DFT results

| Formula | Space group | Method | Calculated band gap [eV] |
|---|---|---|---|
| SnPdZr | No. 216 | r²SCAN | 0.56 |